Simulation summary

crystal; space group; case; theory; remark; result
copper selenophosphate (Cu3PSe4); Pmn2_1; -; r2SCAN+rVV10; -; "shear modulus μ 31 GPa; E 83 GPa"
Sc6Zr2O; P-3m1; -; DFT (r2SCAN); -; "maximum magnetic moment on an individual atom 0.89 μ_B; μ0M 0.00 T; magnitude of the spin polarisation P at the Fermi energy 0.00 %"
BZBP (Ba3ZnB5O10(PO4)); Pmn2_1; (111)-oriented surface; DFT (r2SCAN); -; surface energy per unit area 0.87 J m⁻²
Sr8Al7; P2_13; interstitial Cu atom; DFT (r2SCAN); -; "Cu binding energy (one added atom) -0.14 eV; ΔV on adding one Cu atom -6.5 Å3; difference in total cell magnetic moment (with minus without one interstitial Cu atom) -0.82 μ_B"
Ca2CuAl; Fm-3m; -; r2SCAN+rVV10; -; incompressibility 42 GPa
Sr4Fe3O10; I4/mmm; -; DFT (r2SCAN); -; "D_calc 5.53 g cm⁻³; decomposition energy ΔEd (compound minus competing phases) -3 meV atom⁻¹; E_coh 5.30 eV/atom; total density of states (TDOS) at EF 0.11 per eV per atom"
Y6Co2Ga; Immm; -; DFT (r2SCAN); the magnetic order is undecided; net magnetic moment μ 0.00 Bohr magnetons per atom
Pr3ErO6; Ia-3; -; DFT (r2SCAN); 4f moments left out; net magnetic moment μ 0.00 Bohr magnetons per atom
LuNi4B(11-22) surface; P6/mmm; nonmagnetic calculation; RPBE; -; work function φ 4.02 eV
CoIr3; I4/mmm; -; DFT (r2SCAN); -; "D_calc 19.46 g cm⁻³; decomposition energy ΔEd (compound minus competing phases) 3 meV atom⁻¹; E_coh 6.52 eV/atom; total density of states (TDOS) at EF 0.73 per eV per atom"
Zn2Ga2O5; Pbca; -; DFT (r2SCAN); -; volume per atom 10.7 Å3/atom
CaPtGa2; Cmcm; neutral vacant Ga site, Ga-rich conditions; DFT (r2SCAN); -; formation energy E_f 1.59 eV